{"compound": "GaAs (gallium(III) arsenide)", "system": "vacancy–H complex (V_Ga–H_i), charge -1, spin 1/2, about Cs symmetry, nucleus: Ga with 4 As at 2.43 to 2.47 Å, 2.43 Å from the atom with the most spin, mean of 2 alike", "method": "DD-PBE0 on HSE06 geometries", "remark": "probably depends on the cell's size; the isotropic part lacks core polarization", "Fermi contact term for ⁶⁹Ga [MHz]": -24.3, "b(⁶⁹Ga) (axial hf term, A∥ = a + 2b) [MHz]": 1.57}
{"compound": "wurtzite GaN", "space_group": "P63mc", "system": "Li on Ga's site, charge 0, spin 1, about Cs symmetry, nucleus: Ga with 4 N at 1.92 to 1.94 Å, 1.94 Å from the atom with the most spin, mean of 3 alike", "method": "r²SCAN on HSE06 geometries", "remark": "the isotropic part lacks core polarization; in a test radical the isotropic part was over 25% off the all-electron value", "Fermi contact term for ⁶⁹Ga [MHz]": -50.4, "b(⁶⁹Ga) (axial hf term, A∥ = a + 2b) [MHz]": 0.81}
{"compound": "monoclinic gallia", "system": "Fe substitutional on Ga, charge +1, spin 2, on the Ga site with 6 O at a mean 2.00 Å, about C1 symmetry, nucleus: Ga with 6 O at 1.92 to 2.15 Å, 3.11 Å from the atom with the most spin", "method": "r²SCAN on HSE06 geometries", "remark": "the ground state is unsure; the isotropic part lacks core polarization; in a test radical the isotropic part was over 25% off the all-electron value", "Fermi contact term for ⁶⁹Ga [MHz]": 5.21, "b(⁶⁹Ga) (axial hf term, A∥ = a + 2b) [MHz]": 0.82}
{"compound": "InGaZnO4", "space_group": "P2/m", "system": "S on O's site, Ga and Zn ordered in rows, charge +1, spin 1/2, on the O site with 2 Ga and 2 Zn at a mean 2.03 Å, about Cs symmetry, nucleus: Ga with 3 O at 1.82 to 1.89 Å and 1 S at 2.25 Å, 2.25 Å from the atom with the most spin, mean of 2 alike", "method": "r²SCAN on HSE06 geometries", "remark": "this charge is never the stable one; the isotropic part lacks core polarization; in a test radical the isotropic part was over 25% off the all-electron value", "Fermi contact term for ⁶⁹Ga [MHz]": -36.1, "b(⁶⁹Ga) (axial hf term, A∥ = a + 2b) [MHz]": -1.48}